Simulation summary

At the CCSD(T)//ωB97X-D3(BJ) level, the unimolecular decomposition of TaO(OH)₂(g) to Ta(OH)₂(g) and O(g) (remark: not checked against measurements; a ground state's spin is unsure) shows a bond dissociation energy at 0 K of 7.83 eV.
At the PBE0-D3(BJ)//ωB97X-D3(BJ) level, the gas-phase dissociation GaH(OH) → GaH + OH (remark: not checked against measurements) shows a bond dissociation energy at 0 K of 2.91 eV.
According to B2GP-PLYP-D3(BJ)//ωB97X-D3(BJ), the gas-phase dissociation InH2(OiPr) → InH2 + OiPr (remark: not checked against measurements) has a bond dissociation energy at 0 K of 3.48 eV.
At the PBE0-D3(BJ)//ωB97X-D3(BJ) level, bond scission in a free W(CO)(NH₃) molecule to form W(NH₃) and CO (remark: not checked against measurements) shows a bond dissociation energy at 0 K of 1.80 eV.